Computed values

Crystal	Symmetry	Case	Theory	Result
HfMoP	P-62m	-	r²SCAN	D(E) averaged from about 0.2 eV below to about 0.2 eV above EF 0.353 states/eV per atom
MgNb2Ni3	P4/mmm	biaxial ε∥ = +0.8%, (001) plane	PET-OMAD-S (machine-learned potential)	E_strain 0.787 meV atom⁻¹; average in-plane stress (tensile positive) 1.163 GPa